First-principles data

When AlEt3 adsorbed on Ru(0001), with a quarter layer of O in hcp hollows (2×2) (0.99 intact molecules per nm²) is calculated with r2SCAN+rVV10, the distortion energy of the surface on adsorption is 0.12 eV, the deformation energy of the adsorbate is 0.58 eV, the E_int between the deformed adsorbate and surface is -3.27 eV and the ΔEc,nl on adsorption (nonlocal dispersion term) is -0.88 eV.
When H₂O adsorbate on the W-terminated face of bare WC(0001) (1.14 intact molecules per nm²) is calculated with r2SCAN+rVV10, the distortion energy of the surface on adsorption is 0.05 eV, the deformation energy of the adsorbate is 0.01 eV, the E_int between the deformed adsorbate and surface is -0.90 eV, the ΔEc,nl on adsorption (nonlocal dispersion term) is -0.15 eV, the change in zero-point energy upon adsorption is 0.09 eV and the highest-frequency harmonic mode of the adsorbate is 3749 cm^-1.
We ran r2SCAN+rVV10 on atomic F adsorbed on Si0.5Ge0.5(100)-(2×1), with one Cl on each dimer atom (surface concentration 0.82E14 cm-2) (remark: one random arrangement of the alloy; a bond of the surface opens) and found that its distortion energy of the surface on adsorption is 2.09 eV, its E_int between the deformed adsorbate and surface is -6.13 eV, its ΔEc,nl on adsorption (nonlocal dispersion term) is -0.09 eV, its change in zero-point energy upon adsorption is 0.06 eV and its highest-frequency harmonic mode of the adsorbate is 825 cm^-1.
When SiH3(OH) adsorbed on bare Cu(111) (coverage 1.14 per nm², intact) is calculated with r2SCAN+rVV10 (remark: at best metastable, as a reacted form is lower in r2SCAN+rVV10), the distortion energy of the surface on adsorption is 0.07 eV, the deformation energy of the adsorbate is 1.32 eV, the E_int between the deformed adsorbate and surface is -2.16 eV, the ΔEc,nl on adsorption (nonlocal dispersion term) is -0.30 eV, the change in zero-point energy upon adsorption is -0.04 eV and the highest-frequency harmonic mode of the adsorbate is 3745 cm^-1.
When TaCl₅ adsorbed on amorphous Al₂O₃ with 7.2 F per nm² (0.90 intact molecules per nm²) is calculated with r2SCAN+rVV10 (remark: one small patch, and a learned potential made the glass; the surface is metastable, as it has a lower form; a bond of the surface opens), the distortion energy of the surface on adsorption is 6.91 eV, the deformation energy of the adsorbate is 2.73 eV, the E_int between the deformed adsorbate and surface is -11.13 eV, the ΔEc,nl on adsorption (nonlocal dispersion term) is -0.42 eV, the change in zero-point energy upon adsorption is 0.03 eV and the highest-frequency harmonic mode of the adsorbate is 504 cm^-1.
We ran r2SCAN+rVV10 on Sn(NMe2)4 adsorbed on bare Rh(111) (1.01 intact molecules per nm²) (remark: partly dissociated, with a bond stretched by over 18%; at best metastable, as a reacted form is lower in r2SCAN+rVV10) and found that its distortion energy of the surface on adsorption is 0.21 eV, its deformation energy of the adsorbate is 2.90 eV, its E_int between the deformed adsorbate and surface is -7.49 eV and its ΔEc,nl on adsorption (nonlocal dispersion term) is -1.45 eV.
We ran r2SCAN+rVV10 on MeOH adsorbed on bare hexagonal La2O3(0001) (0.83 intact molecules per nm²) (remark: at best metastable, as a reacted form is lower in r2SCAN+rVV10) and found that its distortion energy of the surface on adsorption is 0.09 eV, its deformation energy of the adsorbate is 0.06 eV, its E_int between the deformed adsorbate and surface is -0.95 eV, its ΔEc,nl on adsorption (nonlocal dispersion term) is -0.17 eV, its change in zero-point energy upon adsorption is 0.04 eV and its highest-frequency harmonic mode of the adsorbate is 3107 cm^-1.
When aniline adsorbed on W(110), with half a layer of O in threefold hollows (2×1) (0.88 intact molecules per nm²) is calculated with r2SCAN+rVV10, the distortion energy of the surface on adsorption is 0.26 eV, the deformation energy of the adsorbate is 0.07 eV, the E_int between the deformed adsorbate and surface is -1.68 eV and the ΔEc,nl on adsorption (nonlocal dispersion term) is -0.56 eV.
When atomic Cl on unsupported 1L MoSe₂ (surface concentration 0.66E14 cm-2) is calculated with r2SCAN+rVV10, the distortion energy of the surface on adsorption is 0.02 eV, the E_int between the deformed adsorbate and surface is -1.03 eV, the ΔEc,nl on adsorption (nonlocal dispersion term) is -0.12 eV, the change in zero-point energy upon adsorption is 0.01 eV and the highest-frequency harmonic mode of the adsorbate is 244 cm^-1.
We ran r2SCAN+rVV10 on SiH₄ on monoclinic HfO₂(001) after fluorination to 7.6 bridging F per square nanometre (0.95 intact molecules per nm²) (remark: one of several forms of this termination; the surface is metastable, as it has a lower form) and found that its distortion energy of the surface on adsorption is 0.05 eV, its deformation energy of the adsorbate is 0.02 eV, its E_int between the deformed adsorbate and surface is -0.52 eV, its ΔEc,nl on adsorption (nonlocal dispersion term) is -0.19 eV, its change in zero-point energy upon adsorption is 0.06 eV and its highest-frequency harmonic mode of the adsorbate is 2286 cm^-1.
When ruthenocene (RuCp2) on the adsorbate-free Co(0001) surface (1.19 intact molecules per nm²) is calculated with r2SCAN+rVV10 (remark: at best metastable, as a reacted form is lower in r2SCAN+rVV10), the distortion energy of the surface on adsorption is 0.02 eV, the deformation energy of the adsorbate is 0.01 eV, the E_int between the deformed adsorbate and surface is -0.87 eV and the ΔEc,nl on adsorption (nonlocal dispersion term) is -0.59 eV.
We ran r2SCAN+rVV10 on B2H6 adsorbed on hydroxylated monoclinic ZrO2(-111), with 4.5 bridging OH per nm² (coverage 0.75 per nm², intact) (remark: at best metastable, as a reacted form is lower in r2SCAN+rVV10) and found that its distortion energy of the surface on adsorption is 0.02 eV, its deformation energy of the adsorbate is 0.02 eV, its E_int between the deformed adsorbate and surface is -0.58 eV and its ΔEc,nl on adsorption (nonlocal dispersion term) is -0.24 eV.
When hexafluoroacetylacetone (enol) adsorbed on chlorinated rutile TiO2(110), with 2.6 terminal Cl and 2.6 bridging Cl per nm² (0.87 intact molecules per nm²) is calculated with r2SCAN+rVV10, the distortion energy of the surface on adsorption is 0.44 eV, the deformation energy of the adsorbate is 0.53 eV, the E_int between the deformed adsorbate and surface is -2.24 eV and the ΔEc,nl on adsorption (nonlocal dispersion term) is -0.68 eV.
We ran r2SCAN+rVV10 on TiCl₄ adsorbed on AlN(0001) with OH on 3/4 of the top Al atoms and H₂O on the remaining 1/4 (1.00 intact molecules per nm²) (remark: the slab has an unscreened polarization field; the surface is metastable, as it has a lower form; a bond of the surface opens) and found that its distortion energy of the surface on adsorption is 0.64 eV, its deformation energy of the adsorbate is 0.87 eV, its E_int between the deformed adsorbate and surface is -2.01 eV, its ΔEc,nl on adsorption (nonlocal dispersion term) is -0.41 eV, its change in zero-point energy upon adsorption is 0.03 eV and its highest-frequency harmonic mode of the adsorbate is 466 cm^-1.
When Zr(NEt2)4 adsorbed on α-cristobalite SiO2(101) with 4.9 single silanols per nm² (0.61 intact molecules per nm²) is calculated with r2SCAN+rVV10 (remark: at best metastable, as a reacted form is lower in r2SCAN+rVV10), the distortion energy of the surface on adsorption is 0.34 eV, the deformation energy of the adsorbate is 0.29 eV, the E_int between the deformed adsorbate and surface is -1.82 eV and the ΔEc,nl on adsorption (nonlocal dispersion term) is -0.78 eV.
When atomic Cl adsorbed on Ge(110), with one H on each top Ge atom (coverage 0.74 per nm²) is calculated with r2SCAN+rVV10 (remark: a bond of the surface opens), the distortion energy of the surface on adsorption is 1.78 eV, the E_int between the deformed adsorbate and surface is -3.45 eV, the ΔEc,nl on adsorption (nonlocal dispersion term) is -0.06 eV, the change in zero-point energy upon adsorption is 0.03 eV and the highest-frequency harmonic mode of the adsorbate is 369 cm^-1.
When iPrOH adsorbed on hydroxylated rutile SnO2(110), with 4.7 terminal OH and 4.7 bridging OH per nm² (coverage 0.78 per nm², intact) is calculated with r2SCAN+rVV10, the distortion energy of the surface on adsorption is 0.14 eV, the deformation energy of the adsorbate is 0.02 eV, the E_int between the deformed adsorbate and surface is -0.96 eV and the ΔEc,nl on adsorption (nonlocal dispersion term) is -0.27 eV.
When SiMe2(NMe2)2 adsorbed on hydroxylated wurtzite ZnO(10-10), with 3.0 terminal OH, 3.0 bridging OH and 3.0 H2O per nm² (coverage 0.75 per nm², intact) is calculated with r2SCAN+rVV10, the distortion energy of the surface on adsorption is 0.35 eV, the deformation energy of the adsorbate is 0.16 eV, the E_int between the deformed adsorbate and surface is -1.36 eV and the ΔEc,nl on adsorption (nonlocal dispersion term) is -0.52 eV.
When ClF3 adsorbed on Si(100)-(2×1), with one H on each dimer atom (coverage 0.85 per nm², intact) is calculated with r2SCAN+rVV10 (remark: at best metastable, as a reacted form is lower in r2SCAN+rVV10), the distortion energy of the surface on adsorption is 0.06 eV, the deformation energy of the adsorbate is 0.14 eV, the E_int between the deformed adsorbate and surface is -0.64 eV, the ΔEc,nl on adsorption (nonlocal dispersion term) is -0.18 eV, the change in zero-point energy upon adsorption is 0.00 eV and the highest-frequency harmonic mode of the adsorbate is 634 cm^-1.
When bromine atom bound to the bare molybdenum(110) surface (surface concentration 0.89E14 cm-2) is calculated with r2SCAN+rVV10, the distortion energy of the surface on adsorption is 0.08 eV, the E_int between the deformed adsorbate and surface is -4.32 eV, the ΔEc,nl on adsorption (nonlocal dispersion term) is -0.22 eV, the change in zero-point energy upon adsorption is 0.02 eV and the highest-frequency harmonic mode of the adsorbate is 217 cm^-1.
We ran r2SCAN+rVV10 on Si(nPr)Cl3 adsorbed on bare monoclinic WO3(001) (0.92 intact molecules per nm²) (remark: at best metastable, as a reacted form is lower in r2SCAN+rVV10) and found that its distortion energy of the surface on adsorption is 0.08 eV, its deformation energy of the adsorbate is 0.07 eV, its E_int between the deformed adsorbate and surface is -0.99 eV and its ΔEc,nl on adsorption (nonlocal dispersion term) is -0.57 eV.
We ran r2SCAN+rVV10 on ZrCl₄ adsorbed on bare TiSi₂(001), Strukturbericht type C54 (0.64 intact molecules per nm²) (remark: partly dissociated, with a bond stretched by over 18%; the thin slab distorts; the surface is metastable, as it has a lower form) and found that its distortion energy of the surface on adsorption is 0.54 eV, its deformation energy of the adsorbate is 4.00 eV, its E_int between the deformed adsorbate and surface is -8.56 eV, its ΔEc,nl on adsorption (nonlocal dispersion term) is -0.64 eV, its change in zero-point energy upon adsorption is 0.01 eV and its highest-frequency harmonic mode of the adsorbate is 421 cm^-1.
We ran r2SCAN+rVV10 on Ru(EtCp)2 adsorbed on bare NiSi(010), in the setting Pnma, whose b is the shortest axis (coverage 0.44 per nm², intact) (remark: the thin slab distorts; the surface is metastable, as it has a lower form) and found that its distortion energy of the surface on adsorption is 0.04 eV, its deformation energy of the adsorbate is 0.32 eV, its E_int between the deformed adsorbate and surface is -1.57 eV and its ΔEc,nl on adsorption (nonlocal dispersion term) is -0.76 eV.
We ran r2SCAN+rVV10 on BMe3 adsorbed on bare cubic TaN(100), distorted (0.65 intact molecules per nm²) (remark: the thin slab distorts; the surface is metastable, as it has a lower form) and found that its distortion energy of the surface on adsorption is 0.14 eV, its deformation energy of the adsorbate is 1.33 eV, its E_int between the deformed adsorbate and surface is -2.92 eV and its ΔEc,nl on adsorption (nonlocal dispersion term) is -0.46 eV.
When 2,2,6,6-tetramethyl-3,5-heptanedione (enol) adsorbed on bare β-Mo2N(001) (0.69 intact molecules per nm²) is calculated with r2SCAN+rVV10 (remark: the surface is metastable, as it has a lower form), the distortion energy of the surface on adsorption is 0.84 eV, the deformation energy of the adsorbate is 3.37 eV, the E_int between the deformed adsorbate and surface is -7.46 eV and the ΔEc,nl on adsorption (nonlocal dispersion term) is -1.18 eV.
We ran r2SCAN+rVV10 on SiPh(OMe)3 adsorbed on amorphous Si3N4 with 4.3 NH2 and 4.3 NH per nm² (0.43 intact molecules per nm²) (remark: one small patch, and a learned potential made the glass; the surface is metastable, as it has a lower form) and found that its distortion energy of the surface on adsorption is 0.13 eV, its deformation energy of the adsorbate is 0.07 eV, its E_int between the deformed adsorbate and surface is -1.25 eV and its ΔEc,nl on adsorption (nonlocal dispersion term) is -0.59 eV.
We ran r2SCAN+rVV10 on HfCl₄ on an initially clean (110) surface of GaP (0.80 intact molecules per nm²) and found that its distortion energy of the surface on adsorption is 0.41 eV, its deformation energy of the adsorbate is 1.32 eV, its E_int between the deformed adsorbate and surface is -3.20 eV, its ΔEc,nl on adsorption (nonlocal dispersion term) is -0.46 eV, its change in zero-point energy upon adsorption is 0.01 eV and its highest-frequency harmonic mode of the adsorbate is 379 cm^-1.
When tricarbonyl(1,3-cyclohexadiene)ruthenium adsorbed on bare α-MoO3(010) (coverage 0.77 per nm², intact) is calculated with r2SCAN+rVV10 (remark: the gap nearly closes, so it's sensitive to the cell and method), the distortion energy of the surface on adsorption is 0.03 eV, the deformation energy of the adsorbate is 0.02 eV, the E_int between the deformed adsorbate and surface is -0.59 eV and the ΔEc,nl on adsorption (nonlocal dispersion term) is -0.40 eV.
We ran r2SCAN+rVV10 on CO adsorbate on the clean (111) surface of aluminum (0.91 intact molecules per nm²) and found that its distortion energy of the surface on adsorption is 0.00 eV, its deformation energy of the adsorbate is 0.02 eV, its E_int between the deformed adsorbate and surface is -0.56 eV, its ΔEc,nl on adsorption (nonlocal dispersion term) is -0.10 eV, its change in zero-point energy upon adsorption is 0.04 eV and its highest-frequency harmonic mode of the adsorbate is 2018 cm^-1.
When the BCl₃ adsorbate on an a-Si₂N₂O slab (areal densities in nm⁻²: NH₂ = 1.7, OH = 3.4, NH = 3.4) (0.85 intact molecules per nm²) is calculated with r2SCAN+rVV10 (remark: one small patch, and a learned potential made the glass; the surface is metastable, as it has a lower form; a bond of the surface opens), the distortion energy of the surface on adsorption is 2.25 eV, the deformation energy of the adsorbate is 2.09 eV, the E_int between the deformed adsorbate and surface is -5.84 eV, the ΔEc,nl on adsorption (nonlocal dispersion term) is -0.33 eV, the change in zero-point energy upon adsorption is 0.03 eV and the highest-frequency harmonic mode of the adsorbate is 1128 cm^-1.